Calculated properties

| Compound | Symmetry | System | Functional | Remark | Result |
|---|---|---|---|---|---|
| interstitial O in a non-crystalline In-Ga-Zn mixed oxide (In:Ga:Zn = 2:1:3 by moles of metal) | - | -1 charge state, O coordinated to three Zn atoms at 2.04, 2.17 and 2.29 Å | r²SCAN | a learned potential made the glass; a lower form of another sort isn't counted | Bader charge on that O atom -0.82 e |
| P42/nmc tetragonal ZrO2:(La,F), La on 12.5% of cation sites, F on 6.25% of anion sites | - | fully relaxed Zr28La4O60F4 supercell, one special quasi-random structure | LDA | not checked against measurements; the tetragonal cell is distorted, and is tetragonal only on average | mean electronic dielectric constant 5.33 |
| Si(111) terminated with one H per outermost Si atom | - | etch step (*Si)3SiH + HF(g) + H2O(g) → (*Si)2SiHF + *SiH + H2O(g) (HF breaking the Si-Si back bond, with H2O as the proton's relay), surface area of 1.15 nm² per cell | transition-state theory on ωB97M-V//r2SCAN+rVV10 with a CCSD(T) cluster correction | r2SCAN+rVV10 missed its lab check on barriers | log10(k/s⁻¹) from the adsorbed state at 25 °C -29.3; log10(k/s⁻¹) from the adsorbed state at 250 °C -12.1; log10(k/s⁻¹) from the adsorbed state at 600 °C -3.0 |
| wurtzite AlN with Lu on 33.3% of the cation sites | - | (0001) film at +3% biaxial strain, one quasi-random Al32Lu16N48 cell | r²SCAN | not checked against measurements | clamped static relative permittivity perpendicular to the c axis 9.94; static relative permittivity ε_r along c at constant strain 14.17 |
| gas-phase reaction Sr(NEtMe)2 → SrH(NEtMe) + MeN=CHMe | - | - | transition-state theory on ωB97M-V//PBE0-D3(BJ) | not checked against measurements; the saddle lies below the separated products | log10 of the high-pressure-limit rate constant in s⁻¹ at 200 °C 3.7; log10 of the high-pressure-limit rate constant in s⁻¹ at 300 °C 6.1; log10 of the high-pressure-limit rate constant in s⁻¹ at 400 °C 7.3 |
| SiF2 on Ru(0001) with every fcc hollow filled by H | - | 0.99 intact molecules per nm² | vdW-DF2 | a bond of the surface opens | shortest interfacial Si-Ru bond, adsorbate Si to substrate Ru 2.36 Å |
| wurtzite AlN | #186 | interstitial H paired with an Al-site vacancy (H(i)–V(Al)), charge -2, atom: N with 3 Al at 1.79 to 1.80 Å, 2.1 Å from the defect | r²SCAN | - | ground-state partial charge on nitrogen from Bader analysis -2.32 e; shift in the QTAIM atomic charge of N from its value in the defect-free crystal 0.08 e |
| AlAs | #216 | Frank partial bounding an intrinsic stacking fault, partial with b = 1/3⟨111⟩ bounding a (111) stacking fault, ξ ∥ ⟨110⟩, lowest-energy core of those found, dipole supercell with cores 17 Å apart | r²SCAN | not checked against measurements | pre-logarithmic factor of the dislocation elastic energy 0.333 eV/Å; dislocation excess volume per unit length (average of Al and As cores) 2.5 Å³/Å |
| C11b MoSi2 with Ni substituted on Si sites at the (112)[1-10] symmetric tilt grain boundary | - | solute coverage of one atom per 0.82 nm² | r²SCAN | not checked against measurements | Rice-Wang strengthening energy per solute atom (positive = strengthening, negative = embrittling), solute in its most stable site on either fracture surface 0.53 eV; change in work of separation per area, solute in the most favourable surface site on either side of the fracture 0.10 J/m²; segregation energy at the free surface for the solute in its preferred site on either fracture surface, zero at a substitutional site in bulk MoSi2 (negative = segregates) -0.62 eV |
| a shorted capacitor of tetragonal (P4mm) PbZr0.5Ti0.5O3 (001) between Cu(001) electrodes | - | 17 cation planes thick, ending in PbO, ordered alloy, fcc Cu strained to fit the film, single domain | r2SCAN+rVV10 | not checked against measurements; an interface reacted | out-of-plane internal field E_int in the film (positive if parallel to the polarization) -0.2 MV/cm |
| TiN(111)/a-HfO2/TiN(111) stack with 5.2 extra O atoms per nm² | - | mean line of the regular N atoms inside the electrode in a stack | PBEsol ΔSCF on r2SCAN geometries | one small model of the interface; the stack has a lower, rebuilt form | N 1s core-level binding energy referenced to E_F and calibrated against one experimental peak 397.32 eV |
| low-density non-crystalline InGaZnO4 (mass density 5.53 g/cm³) | - | O atom (bonded to 4 In; 3.59 Å from the defect) at an O vacancy holding one H (charge +1; as H on metal; the missing O was bonded to 2 In and 1 Zn; nearest metals In at 2.1 Å, In at 2.1 Å, Zn at 2.7 Å, Zn at 3.6 Å and Zn at 3.6 Å) | r²SCAN | such values missed their lab check; a learned potential made the glass | ¹⁷O C_Q 2.22 MHz; electric-field-gradient (EFG) asymmetry η 0.53 |